Simulation summary

compound, symmetry, system, theory, remark, result
the reaction RuCp2* → Ru(Cp)* + (Cp)* on Ru(0001), -, -, optB88-vdW//rev-vdW-DF2, the same calculation in rev-vdW-DF2 missed its lab check; the saddle is mainly another motion than the bond's breaking, energy of the transition state relative to the gas-phase reactant 0.15 eV
bare wurtzite ZnO(10-10), -, "Si atom (in H2ISi; bonded to 2 H and I, and to O of the surface) of reacted SiH2I2 (split into H2ISi (on O and Zn) and I (on Zn)), coverage 0.75 per nm²", PBEsol ΔSCF on r2SCAN+rVV10 geometries, not checked against measurements; other products may be lower, core-level Si 2p3/2 binding-energy shift (relative to Si bonded to 2 H and 2 I in gaseous SiH2I2) -1.08 eV
"bare, unpassivated (100) TiN", -, "Al atom (in AlCl2; bonded to 2 Cl, and to N and Ti of the surface) of the adsorbed product of the step AlCl3 → AlCl2* + Cl*, adsorbate coverage of 0.86 per nm²", PBEsol ΔSCF on r2SCAN+rVV10 geometries, "its lab check passed, but had no case like this; its calibration, in a metal, may not carry over; the product may have lower forms", "core-level Al 2p3/2 binding energy (from the Fermi level, calibrated to one measured line) 73.44 eV"
alpha-AlF3, R-3c, C on Al's site, HSE06, a charge may not be stable; this method missed its lab check, lowest stable charge -5 e
amorphous 3:2:1 indium-gallium-zinc oxide, -, "O atom (bonded to 1 In, 2 Ga and 1 Zn; 3.28 Å from the defect) at an O vacancy (charge 0; the missing O was bonded to 2 In, 1 Ga and 1 Zn; nearest metals Ga at 1.5 Å, In at 2.1 Å, In at 2.6 Å, Zn at 2.9 Å and Zn at 3.0 Å)", HSE06 on r2SCAN geometries, such values missed their lab check; a learned potential made the glass, quadrupole coupling C_Q of ¹⁷O 1.76 MHz
the reaction MoCp(CO)2(NO)* → Mo(CO)2(NO)* + (Cp)* on Mo(321) precovered with 10.8 O per nm², -, 1.67 nm² cell, optB88-vdW//rev-vdW-DF2, "the same calculation in rev-vdW-DF2 missed its lab check on clean surfaces' barriers; the surface itself rearranges; the layer rearranges into a higher form than its reference, and a lower one may exist; only an estimate, as no saddle converged; the clean surface's value is doubtful", "energy of the transition state less that on the clean surface, both relative to the gas 4.27 eV"
Al(111) (clean surface), -, "C atom (in C2H6N; bonded to 3 H and N; one of 2 alike) of the adsorbed product of the step Hf(NMe2)4 → Hf(NMe2)3* + NMe2*, adsorbate coverage of 0.91 per nm²", RPBE ΔSCF on r2SCAN+rVV10 geometries, not checked against measurements; the product may have lower forms, "core-level C 1s binding-energy shift (relative to C bonded to 3 H and N in gaseous Hf(NMe2)4, a mean over 8 such atoms, after adding the adsorbate-free surface's work function) -1.28 eV"
a single Nb adatom on Ti(0001), -, -, transition-state theory on r2SCAN+rVV10 with PBEsol's prefactor, "this method missed its lab check on barriers; functionals disagree on its spin; only a scale, as the barrier is under 3 kT", rate per path of hopping in the easiest direction (25 °C) 8e+11 s⁻¹; rate per path of hopping in the easiest direction (100 °C) 1e+12 s⁻¹; rate per path of hopping in the easiest direction (250 °C) 1.4e+12 s⁻¹; rate per path of hopping in the easiest direction (400 °C) 1.6e+12 s⁻¹
O-doped 2H-MoSe2 (P63/mmc) with 1% of Se sites substituted (3.2×10²⁰ cm⁻³), -, "bulk layered structure, periodically repeated neutral impurities, r2SCAN+rVV10 lattice of the pure host, spin-orbit coupling not included", r2SCAN on r2SCAN+rVV10 geometries, not checked against measurements, shift of the valence band edge on doping (aligned at the host's cores) 0.020 eV; spectral weight kept by the valence band edge 98 %; share of the valence band edge on O 0.7 %; shift of the conduction band edge on doping (aligned at the host's cores) 0.016 eV; spectral weight kept by the conduction band edge 96 %; share of the conduction band edge on O 0.1 %
CoSi2, Fm-3m, "random distribution of F on the Co sublattice, defect-to-lattice-site ratio 5.8:100, corresponding to 17% of the cobalt positions", LDA on PBEsol geometries, many defects may have changed form on relaxing; not fully relaxed, density of states at the Fermi level 0.23 states/(eV atom)
O vacancy with 2 N in place of 2 O beside it near the interface of orthorhombic HfO2(100) on amorphous SiO2, -, "0.7 Å from interface 1, on the orthorhombic HfO2 side", HSE06, one site in one model; this method missed its lab check, isotropic N-14 hyperfine coupling of the atom with the most spin (charge state +1) 28.6 MHz
amorphous 4:1:1 indium-gallium-zinc oxide, -, "Ga atom (bonded to 4 O; 3.45 Å from the defect) at an O vacancy holding one H (charge -1; as H on metal; the missing O was bonded to 2 In, 1 Ga and 1 Zn; nearest metals Zn at 2.0 Å, In at 2.2 Å, In at 2.3 Å, Ga at 2.5 Å and Ga at 3.3 Å)", r2SCAN, "not checked against measurements; a learned potential made the glass; it may ionize in a larger cell; metals trap two of the electrons, and in HSE06 such forms are almost never as stable as charge +1; without the cell's charged background, about 0.2 eV higher per unit of positive charge; with the core hole its sign may differ", initial-state Ga 1s binding-energy shift (relative to its element's mean in the defect-free film) -0.25 eV; initial-state Ga 1s binding-energy shift (relative to the same atom without the defect) -0.06 eV
perovskite-phase SrZrO3 with 2 neodymium substituted for strontium and 1 strontium vacancy for every 8 formula units, -, "configuration: lowest-energy found, stress: none, space group: Pm, axes: pseudocubic (a ≤ b ≤ c)", r2SCAN+rVV10, not checked against measurements, lattice constant a 4.062 Å; lattice constant b 4.082 Å; lattice constant c 4.096 Å; volume per formula unit 67.93 Å³; mean bond angle at the anions that join octahedra 153.7 degrees; largest deviation of a cell angle from 90° 0.7 degrees
amorphous indium zinc oxide with an atomic In:Zn ratio of 2:1, -, "O vacancy with one H 2.7 Å away (charge 0; as H on metal; the missing O was bonded to 3 In; the metals nearest to the vacant site are In at 1.7 Å, Zn at 2.4 Å, In at 2.5 Å, Zn at 2.5 Å and Zn at 3.2 Å)", LAK on r2SCAN geometries, not checked against measurements; a learned potential made the glass; the structure isn't a minimum in HSE06; it may ionize in a larger cell; this form is never the stable one in HSE06, "standard deviation of the whole ESR pattern from In, Ga and H hyperfine splittings 368.5 mT; standard deviation of the whole ESR pattern from In, Ga and H hyperfine splittings (without the nucleus that adds most) 18.0 mT; participation ratio of the spin (as a share of a cell of about 170 atoms) 0.038"
amorphous 3:1:2 indium-gallium-zinc oxide, -, "O atom (bonded to 2 In and 2 Zn; 3.04 Å from the defect) at an O vacancy (charge +2; the missing O was bonded to 2 In and 1 Zn; nearest metals Zn at 2.2 Å, In at 2.6 Å, In at 2.6 Å, Zn at 2.9 Å and In at 3.1 Å)", LAK on r2SCAN geometries, such values missed their lab check; a learned potential made the glass, quadrupole coupling C_Q of ¹⁷O -1.80 MHz
bare (10-10) β-Si3N4, -, "O atom (bonded to C) of intact adsorbed CO, adsorbate coverage of 0.76 per nm²", PBEsol ΔSCF on r2SCAN+rVV10 geometries, "not checked against measurements; a bond of the surface opens; less sure, as electrons probably drifted into a level that the hole pulls down", core-level O 1s binding-energy shift (relative to O bonded to C in gaseous CO) -5.66 eV